We ran DFT (r2SCAN) on rhombohedral Pb3Ge5 (space group R3m) (on the lattice of Sn3Ge5) and found that its N(E) within ~0.2 eV of EF is 0.187 states/eV per atom. When tetragonal RuRh4Co5 (space group P4/mmm) is calculated with HSEsol, the N(E) within ~0.2 eV of EF is 0.369 states/eV per atom, the spin polarisation near the Fermi level is -63.81 % and the largest single-site spin moment (m_max) is 2.391 μ_B. We ran r2SCAN-L on cubic Cr3Si (space group Fm-3m) (remark: doubtful) and found that its N(E) within ~0.2 eV of EF is 0.494 states/eV per atom, its Fermi velocity averaged over the Fermi surface is 2.808 10⁵ m/s, its spin polarisation near the Fermi level is -83.27 % and its largest single-site spin moment (m_max) is 1.634 μ_B. We ran hybrid DFT (HSE06) on tetragonal WPd3 (space group I4/mmm) and found that its N(E) within ~0.2 eV of EF is 0.490 states/eV per atom and its Fermi velocity averaged over the Fermi surface is 5.319 10⁵ m/s. When tetragonal RhCu2In (space group I-4m2) (on the lattice of RhZn2In) is calculated with DFT-LDA, the N(E) within ~0.2 eV of EF is 0.485 states/eV per atom and the Fermi velocity averaged over the Fermi surface is 5.740 10⁵ m/s. We ran TPSS on tetragonal SnAu2InSb2 (space group P-4m2) (remark: doubtful) and found that its N(E) within ~0.2 eV of EF is 0.526 states/eV per atom. When cubic ErMnFe4 (space group F-43m) is calculated with DFT (PBEsol), the N(E) within ~0.2 eV of EF is 1.680 states/eV per atom, the spin polarisation near the Fermi level is -35.51 % and the largest single-site spin moment (m_max) is 3.334 μ_B. We ran hybrid DFT (HSE06) on rhombohedral Pb2Ge3 (space group R3m) and found that its N(E) within ~0.2 eV of EF is 0.093 states/eV per atom. We ran HSEsol on Hf4CN2 (space group I-4m2) and found that its N(E) within ~0.2 eV of EF is 0.461 states/eV per atom. When tetragonal HfTi2InC (space group P4/mmm) is calculated with DFT-LDA, the N(E) within ~0.2 eV of EF is 0.709 states/eV per atom. We ran DFT (PBEsol) on tetragonal VIr2Zn (space group P4/mmm) and found that its N(E) within ~0.2 eV of EF is 0.750 states/eV per atom and its Fermi velocity averaged over the Fermi surface is 5.055 10⁵ m/s. When rhombohedral Cd5SSe2Te2 (space group R3m) is calculated with hybrid DFT (HSE06), the N(E) within ~0.2 eV of EF is 0.133 states/eV per atom.